DFT results

According to DFT-PBEsol, Cs2PbZn2S4 (C2/m) has a bulk modulus of 31 GPa.

According to TASK, SrCu3InTe4 (Ama2) has a hole effective mass m_h* harmonically averaged over directions of 0.302 m_e.